DFT results

With DFT (PBEsol), we obtain for Li2MgGa2 (R-3m) a calculated bandgap energy of 0.00 eV.
Calculations on monoclinic C5H4 (C2/m) with HSE06 hybrid DFT yield a calculated bandgap energy of 4.26 eV.